DFT results

We ran PBEsol on cubic Ti-Pt compound Ti3Pt in Pm-3n and found that its formation energy per atom is -0.68 eV atom⁻¹.

When Sn substituting for Hf in Ca3Hf2TaN6 in C2/m (1 in 6) is calculated with HSE03, the density of states N(E) averaged over approximately EF ± 0.4 eV is 0.148 states/eV per atom.

When rhombohedral Al4Ti3C6 (aluminum titanium carbide) in R-3m is calculated with LDA, the density of states N(E) averaged over approximately EF ± 0.4 eV is 0.176 states/eV per atom.

We ran r2SCAN on iron at the indium position (next to 2 N and 2 P) in tetragonal In3NP2 in I-4m2 (1 of 15 replaced) and found that its substitutional energy is 0.89 eV.

When neutral oxygen at an interstitial site in trigonal CdPb2SeTe2 in P3m1 (relative to the pure elements, supercell of 24 atoms) is calculated with LDA (remark: doubtful: it includes the strain energy of another functional's geometry), the defect formation enthalpy ΔHf is -1.51 eV.

We ran HSE12s on the (001) facet of orthorhombic Ba5P4 (barium phosphide) in Cmce (16.7 Å slab) and found that its calculated lowest direct band-gap energy E_dir is 1.217 eV.

We ran r2SCAN on a (010)-oriented film of MgPd3P (magnesium palladium phosphide) (approximately 8 Å thick, indexed in the unit cell of the ordered structure) and found that its density of states N(E) averaged over approximately EF ± 0.2 eV is 0.487 states/eV per atom.

We ran HSE06 on the (101) surface of Mg4Sc5Ni in P4/mmm (12.6 Å film) and found that its work function φ is 3.38 eV.

When the (110) surface of Ti3MoPt in Cmcm (8.5 Å film) is calculated with HSE06, the density of states N(E) averaged over approximately EF ± 0.2 eV is 0.557 states/eV per atom.

We ran PBEsol on monoclinic Sr3STeSe in P2/m and found that its formation energy per atom is -1.96 eV atom⁻¹.

When monoclinic Mo4As5P in Cm is calculated with PBEsol, the density of states N(E) averaged over approximately EF ± 0.4 eV is 0.435 states/eV per atom and the enthalpy of mixing ΔH_mix from the C2/m end members Mo2P3 and Mo2As3 is -6.798 meV per atom.

We ran PBEsol on Ta6WC7 in P-1 (remark: doubtful: it relaxed to a cell whose proportions differ from the given one's by over 8%) and found that its density of states N(E) averaged over approximately EF ± 0.4 eV is 0.339 states/eV per atom.

We ran rev-vdW-DF2 on WSi4C5 in R3m and found that its density of states N(E) averaged over approximately EF ± 0.4 eV is 0.209 states/eV per atom.

We ran HSE06 on sodium at the titanium position in D019 InTi3 (1 of 18 replaced) and found that its density of states N(E) averaged over approximately EF ± 0.4 eV is 0.713 states/eV per atom.

We ran HSE06 on the (100) facet of tetragonal Zn2BaAsSb in P4/nmm (7.3 Å slab) (remark: doubtful: it includes the strain energy of another functional's geometry) and found that its surface energy σ is 0.44 J/m^2.

When a neutral germanium antisite on the silicon site in tetragonal Hf4GeSi in I422 (24 atoms per supercell) is calculated with r2SCAN, the density of states N(E) averaged over approximately EF ± 0.4 eV is 0.385 states/eV per atom.